We ran RPBE//rev-vdW-DF2 on RuCp2 adsorbed on Ru(10-15) precovered with 11.8 H per nm² (lateral cell area: 1.69 nm²) (remark: the same calculation in rev-vdW-DF2 missed its lab check on clean surfaces; an adsorbate's ring lies on the surface, and has nearly left its metal; an adsorbed state may be short-lived; it binds differently on the clean surface) and found that its ΔΔE_ads vs. clean surface (positive = weaker binding) is 1.23 eV.
When IrCl3* on CH3-precovered Ir(111), 7.8 CH3 nm⁻² (lateral cell area: 1.03 nm²) is calculated with RPBE//rev-vdW-DF2 (remark: the same calculation in rev-vdW-DF2 missed its lab check on clean surfaces; it may split as it lands), the ΔΔE_ads vs. clean surface (positive = weaker binding) is 3.59 eV.
When CH2OH* on C6H6-precovered Mo(321), 1.2 C6H6 nm⁻² (lateral cell area: 1.67 nm²) is calculated with optB88-vdW//rev-vdW-DF2 (remark: the same calculation in rev-vdW-DF2 missed its lab check on clean surfaces; the clean surface's cell may differ in width), the ΔΔE_ads vs. clean surface (positive = weaker binding) is 0.08 eV.
We ran r2SCAN+rVV10//rev-vdW-DF2 on Rh(EtCp)(cod) adsorbed on Rh(211) precovered with 7.3 CO per nm² (1.78 nm² cell, cod: 1,5-cyclooctadiene) (remark: the same calculation in rev-vdW-DF2 missed its lab check on clean surfaces; an adsorbate's ring lies on the surface, and has nearly left its metal; an adsorbed state may be short-lived; the slab's lower magnetic state isn't used) and found that its ΔΔE_ads vs. clean surface (positive = weaker binding) is 1.15 eV.
When SiCl4 adsorbed on Co/Si-terminated CoSi(100) precovered with 3.2 Me-amd per nm² (1.56 nm² cell, Me-amd: N,N'-dimethylacetamidinate) is calculated with r2SCAN+rVV10//rev-vdW-DF2 (remark: the same calculation in rev-vdW-DF2 missed its lab check on clean surfaces; the layer has a lower arrangement that the search missed; the slab's lower magnetic state isn't used; the clean surface's cell may differ in width; it binds differently on the clean surface), the ΔΔE_ads vs. clean surface (positive = weaker binding) is 0.22 eV.